We ran r2SCAN on Hf₂Co₃Zn in R3̄m and found that its imaginary part of the interband dielectric function at 3 eV is 16 and its imaginary part of the interband dielectric function at 5 eV is 7.8.

We ran r2SCAN on Zn₃Ga₁₃ in Cm and found that its D(E_F) is 0.38 per eV per atom.

When La₃Rh₇P₂ in Cmmm is calculated with r2SCAN, the optical absorption per unit volume of a small spherical particle in water between 400 and 700 nm is 15 μm²/μm³ and the optical absorption per unit volume of a small spherical particle in water between 700 and 1350 nm is 4.1 μm²/μm³.

We ran r2SCAN on BaPbBe2F8 in C2/m and found that its m_e* is 2.10 m_0.